Simulation summary

Q: What does r2SCAN + transition-state theory give for interstitial hydrogen in amorphous indium gallium zinc oxide (In:Ga:Zn = 2:2:1) (168-atom sample no. 3) (remark: a learned potential made the glass; the activation energy is too high, to judge by measurements)?
A: The defect diffusivity at 100 °C in charge state +1, as log10(D in cm²/s) is -18.1, the defect diffusivity at 200 °C in charge state +1, as log10(D in cm²/s) is -14.6, the defect diffusivity at 300 °C in charge state +1, as log10(D in cm²/s) is -12.4 and the defect diffusivity at 400 °C in charge state +1, as log10(D in cm²/s) is -10.8.

Task: estimate the rev-vdW-DF2 result for Ti on Mo's site beside O on S's site in free-standing monolayer 2H-MoS2 (remark: a lower bound, as the guest's own compounds aren't counted; not checked against measurements).
Answer: energy of formation of the charge-neutral defect in molybdenum-rich conditions, using hcp Ti as the Ti source and O2 gas as the O source -3.22 eV and energy of formation of the charge-neutral defect in sulfur-rich conditions, using hcp Ti as the Ti source and O2 gas as the O source -4.55 eV

Task: estimate the harmonic transition-state theory on RPBE//rev-vdW-DF2 result for the reaction Mo(C2H5)I3* → Mo(C2H4)I3* + H* on Mo(110).
Answer: decadic logarithm of the forward rate coefficient in s⁻¹ at 200 °C 3.7, decadic logarithm of the forward rate coefficient in s⁻¹ at 300 °C 5.2, decadic logarithm of the forward rate coefficient in s⁻¹ at 400 °C 6.3 and log10 of the site-normalized backward rate constant in s⁻¹ at unit coverages, 300 °C 1.3

Q: What does RPBE give for the Cl-decorated Σ9 (221)[1-10] symmetric tilt grain boundary in fcc Ir (1.13 solute atoms per nm²) (remark: the same calculation in r2SCAN missed its lab check)?
A: The min. E_seg, E(most stable segregation site) − E(most stable site in bulk Ir) is -1.70 eV.

Task: estimate the PBEsol on HSE06 geometries result for a B-on-C substitution in 3C-silicon carbide (3C polytype, charge +1, spin 1, about C3v symmetry, nucleus: C with 4 Si at 1.86 to 1.89 Å, 3.17 Å from the atom with the most spin, mean of 3 alike) (remark: the ground state is unsure).
Answer: A_iso(¹³C) 0.63 MHz, dipolar ¹³C hyperfine coupling constant T (A∥ = a_iso + 2T) 1.63 MHz and atomic spin population (Voronoi partitioning) 0.029 electrons

Task: estimate the harmonic transition-state theory on rev-vdW-DF2 result for Mo(HCl)(NH)Cl* dissociation to Mo(NH)Cl* + HCl* on β-Mo2N(001) (Mo/N termination) (remark: this method missed its lab check on barriers; only an estimate, as no saddle converged).
Answer: decadic logarithm of the forward rate coefficient in s⁻¹ at 200 °C 13.0, decadic logarithm of the forward rate coefficient in s⁻¹ at 300 °C 12.9, decadic logarithm of the forward rate coefficient in s⁻¹ at 400 °C 12.8 and log10 of the site-normalized backward rate constant in s⁻¹ at unit coverages, 300 °C 11.5

Task: estimate the ωB97M-V//ωB97X-D3(BJ) result for the gas-phase dissociation OsMe⁺ → Os⁺ + CH3 (remark: not checked against measurements).
Answer: ΔE_diss(0 K) 3.12 eV

Q: What does r2SCAN on r2SCAN+rVV10 geometries give for a C atom (in C3H7O; bonded to 3 H and C; one of 2 alike) of reacted acetone (turned into C3H7O (with H from the slab, on Si)) on Si(100)-(2×1):H,OH with one of each on every dimer and all OH along the same edge of the row (coverage 0.85 per nm²) (remark: other products may be lower)?
A: The initial-state Bader charge of C (no core hole) is 0.06 e, the final-state partial charge on C from Bader analysis, including the charge of the core hole is -1.08 e and the extra electrons in the adsorbate's Bader volumes with the core hole relative to the ground state (overestimate of charge transfer) is 0.12.

Q: What does r2SCAN+rVV10 give for a rearranged configuration of F-bearing a-Al2O3 after HF adsorption at 7.2 molecules/nm² (1.11 nm² cell) (remark: a rebuilt layer, which a real surface needn't reach; one patch of a glass that a learned potential made)?
A: The avg. Bader partial charge, added F on 1 Al is -0.87 e and the mean F-Al bond distance for added F coordinated to 1 Al is 1.718 Å.

Task: estimate the harmonic transition-state theory on optB88-vdW//rev-vdW-DF2 result for cyclo[CH(SiH3)CHCHCHCH]* → Cp* + SiH3* (* = adsorbed) on Si-terminated tetragonal MoSi2(112) (remark: the same calculation in rev-vdW-DF2 missed its lab check on barriers; a much lower path may exist).
Answer: decadic logarithm of the forward rate coefficient in s⁻¹ at 200 °C -2.2, decadic logarithm of the forward rate coefficient in s⁻¹ at 300 °C 0.5, decadic logarithm of the forward rate coefficient in s⁻¹ at 400 °C 2.5 and log10 of the probability of reaction per surface impingement from the gas at 300 °C -3.1

Task: estimate the r2SCAN with spin–orbit coupling result for Pb5Rh4 in Fmmm, #69 (r2SCAN structure, axes a < b < c).
Answer: areal ballistic conductance for transport normal to the (111) plane 0.213 ×10¹⁵ S/m²

Q: What does r²SCAN give for monoclinic ZrO2 (P21/c), 12.5% Si on cation sites, with adjacent dopant planes stacked along the polar phase's c axis (stress-free, Zr28Si4O64 cell) (remark: the monoclinic phase is strongly distorted)?
A: The mean strain-clamped static permittivity, electronic plus ionic is 19.9, the ε_min^S (static, smallest principal value) is 16.7, the median principal value of the static relative permittivity tensor, constant strain is 19.7 and the maximum principal static dielectric constant, strain-clamped is 23.1.

Task: estimate the DD-PBE0 on HSE06 geometries result for an Y-on-Hf substitution in monoclinic hafnia in P2_1/c, #14 (charge +1, spin 1, about C1 symmetry, nucleus: O with 2 Hf at 2.04 to 2.25 Å and 1 Y at 2.27 Å, 2.81 Å from the atom with the most spin) (remark: a lower, rearranged state exists).
Answer: ¹⁷O isotropic hyperfine coupling constant -29.4 MHz, ¹⁷O axial hyperfine parameter b with A∥ = a + 2b -36.6 MHz, ¹⁷O quadrupolar coupling constant CQ -8.19 MHz and atomic spin population (Voronoi partitioning) 0.515 electrons

Task: estimate the LC-ωPBE-D3(BJ)/SMD//B3LYP-D4 with no outer waters and a literature proton hydration energy result for the reaction [ZrF(OH)(H2O)6]²⁺ ⇌ [ZrF(OH)2(H2O)4]⁺ + H2O + H⁺ in aqueous solution (remark: the same calculation in ωB97M-V/SMD missed its lab check; the method's mean absolute error on like measurements is 4.1 log units).
Answer: negative base-10 logarithm of the acid dissociation constant at 25 °C -1.3

Q: What does HSE06 give for an Os-on-Ga substitution in beta-gallium(III) oxide in C2/m, #12 (in its lowest form at each charge) (remark: the supercell may bias an open shell's anisotropy; not checked against measurements)?
A: The ΔE^f (q = 0, hydrostatic, ΔV/V0 = -1.5%) is 75 meV, the ΔE^f (q = 0, hydrostatic, ΔV/V0 = +1.5%) is -72 meV, the ΔE_form (-2% biaxial strain, (001) plane, q = 0) is 168 meV, the ΔE_form (+2% biaxial strain, (001) plane, q = 0) is -182 meV, the strain-induced shift in formation energy for charge state q = 0, uniaxial stress along [100], ε = -1% is 10 meV and the strain-induced shift in formation energy for charge state q = 0, uniaxial stress along [100], ε = +1% is -10 meV.

Q: What does r²SCAN give for an O atom (bonded to 1 In, 1 Ga and 1 Zn; 2.18 Å from the defect) at an O vacancy holding two H (charge +2; as one H on metal and a hydroxyl; the missing O was bonded to 1 In and 2 Ga; nearest metals Ga at 1.9 Å, Ga at 2.1 Å, In at 2.3 Å, Zn at 2.9 Å and Zn at 3.1 Å) in amorphous InGaZnO4 (remark: such values missed their lab check; a learned potential made the glass; includes a lasting rearrangement of the glass)?
A: The nuclear quadrupole coupling constant C_Q of ¹⁷O is 3.52 MHz and the quadrupole asymmetry parameter η is 0.21.